Crystal, Symmetry, System, Method, Remark, Substitution energy [eV]
TaPt3S4Se4, P3m1, "Br substituting for S (site 4 of 4), 1 in 12", optB88-vdW, doubtful: it includes the strain energy of another functional's geometry, -0.05
PdAu2Sn3, R-3c, "Ni substituting for Pd, 1 in 4", WC, doubtful: it includes the strain energy of another functional's geometry, 1.01
Ag2GaSnSe4, I-4, "lithium dopant on a silver site (site 1 of 2), sublattice concentration 1/10", optB86b-vdW, doubtful: it includes the strain energy of another functional's geometry, -1.90
Y3SnTe2, C2/c, "selenium dopant on a tellurium site (site 2 of 2), sublattice concentration 1/12", r2SCAN+D3(BJ), -, -0.73
In3S4, P-1, "selenium dopant on a sulfur site (5-fold site), sublattice concentration 1/20", PBEsol, -, 0.16
La3GaAl3, P-1, "barium dopant on a lanthanum site (14-fold site), sublattice concentration 1/12", HSE06, doubtful: it includes the strain energy of another functional's geometry, 0.98
Y2Co4GaGe3, P-4m2, "silicon dopant on a gallium site, sublattice concentration 1/4", r2SCAN, -, -0.68
SrPdAuSi2, I-4m2, "indium dopant on a silicon site, sublattice concentration 1/10", r2SCAN+SOC, -, 0.00
beta-lithium orthotantalate, C2/c, "germanium dopant on a tantalum site, sublattice concentration 1/4", r2SCAN, -, 7.10
SnGeTe2, Cm, "Sb substituting for Sn (site 3 of 4), 1 in 12", HSE06, doubtful: it includes the strain energy of another functional's geometry, 1.15
CuIn5S4Se4, P-42m, "P substituting for Se, 1 in 8", r2SCAN, -, 1.63
RhIrAl4, P4/mmm, "Ru substituting for Rh, 1 in 4", MACE-MPA-0 (machine-learned potential), -, 0.42
Ta7Mo, P-1, "V substituting for Ta (next to 4 Mo and 4 Ta), 1 in 28", PBEsol, -, 0.37
ScMnRh2, P4/mmm, "zirconium dopant on a scandium site, sublattice concentration 1/8", LDA, doubtful: it includes the strain energy of another functional's geometry, 0.27
LiInPb2O6, R3, "Sn substituting for In, 1 in 4", PBEsol, -, -0.95
Sn5Ge5Si6, P3m1, "In substituting for Ge (site 5 of 5), 1 in 15", vdW-DF3-opt1, doubtful: it includes the strain energy of another functional's geometry, 0.17
LaCuO3, Ama2, "Zr substituting for La, 1 in 8", PBEsol, -, -0.54
Mn2IrN, P-6m2, "cobalt dopant on a manganese site, sublattice concentration 1/18", PBEsol, -, 0.88
WCrO4, Cmmm, "antimony dopant on a tungsten site, sublattice concentration 1/4", r2SCAN+rVV10, "not the ground state; doubtful: the cells may differ in a second way, such as a distortion that only some of them made, so their differences needn't come from the stated change", 1.96
Ta5Al3, Fmmm, "Sc substituting for Ta (14-fold site), 1 in 20", PBEsol, -, 0.33
HHgOF, P212121, "sulfur dopant on an oxygen site, sublattice concentration 1/8", LDA, doubtful: it includes the strain energy of another functional's geometry, 1.50
cubic antiperovskite Ca3GeO, Pm-3m, "antimony dopant on a germanium site, sublattice concentration 1/8", r2SCAN+rVV10+SOC, doubtful, -0.82
Ir3Ni4, I4/mmm, "Rh substituting for Ir (next to 8 Ir and 4 Ni), 1 in 15", HSE06, -, -0.01
chalcopyrite cadmium silicon arsenide, I-42d, "zirconium dopant on a cadmium site, sublattice concentration 1/8", r2SCAN+D3(BJ)-ATM, -, 0.60